Simulation summary

Q: What does transition-state theory with Eckart tunneling on r²SCAN-D4//ωB97X-D3(BJ) give for the reaction HfF₄(g) + Si₂H₆(g) → Hf(SiH₃)F₃(g) + SiH₃F(g) (remark: not checked against measurements)?
A: The base-10 logarithm of the limiting high-pressure rate constant k_∞ in cm³ molecule⁻¹ s⁻¹ at 100 °C is -32.3, the base-10 logarithm of the limiting high-pressure rate constant k_∞ in cm³ molecule⁻¹ s⁻¹ at 200 °C is -28.4, the base-10 logarithm of the limiting high-pressure rate constant k_∞ in cm³ molecule⁻¹ s⁻¹ at 300 °C is -25.8 and the base-10 logarithm of the limiting high-pressure rate constant k_∞ in cm³ molecule⁻¹ s⁻¹ at 400 °C is -24.0.

Q: What does LAK on r²SCAN geometries give for an O atom (bonded to 2 In and 1 Ga; 2.97 Å from the defect) at interstitial H (charge -1; as H on metal; nearest metals Ga at 1.6 Å, In at 2.1 Å, Ga at 2.9 Å, Ga at 3.3 Å and Ga at 3.7 Å) in a-InGaZnO (In:Ga:Zn = 2:1:1) (remark: such values missed their lab check; a learned potential made the glass; usually not the lowest form at this charge; includes a lasting rearrangement of the glass)?
A: The ¹⁷O quadrupolar coupling constant C_Q is 4.35 MHz.